{"compound": "CsGa3", "space_group": "I-4m2", "method": "r2SCAN", "maximum thickness-shear-mode (TSM) coupling coefficient k² [%]": 0.4, "thin-film piezo coefficient e31f (max.) [C/m2]": 0.21, "maximum energy harvesting figure of merit [GPa]": 0.15}
{"compound": "cerium scandate", "space_group": "Pnma, orthorhombic", "method": "r²SCAN+U", "vib. free energy (50 K) [meV/atom]": 57, "vib. free energy (100 K) [meV/atom]": 56, "vib. free energy (200 K) [meV/atom]": 45, "vib. free energy (298 K) [meV/atom]": 27, "vib. free energy (600 K) [meV/atom]": -67, "vib. free energy (1000 K) [meV/atom]": -249}
{"compound": "S2 Ta3", "space_group": "Aem2, orthorhombic", "method": "r2SCAN", "vib. free energy (50 K) [meV/atom]": 40, "vib. free energy (100 K) [meV/atom]": 37, "vib. free energy (200 K) [meV/atom]": 22, "vib. free energy (298 K) [meV/atom]": -3, "vib. free energy (600 K) [meV/atom]": -122, "vib. free energy (1000 K) [meV/atom]": -337}
{"compound": "D019 Fe3Sn", "space_group": "P63/mmc", "system": "Fe 2p core level, reference: LaFePO, in space group 129", "method": "r2SCAN", "XPS binding energy referenced to EF [eV]": 707.24, "ΔBE [eV]": 0.44, "initial-state BE shift [eV]": 0.29, "core-hole screening contribution to the binding energy shift [eV]": 0.15}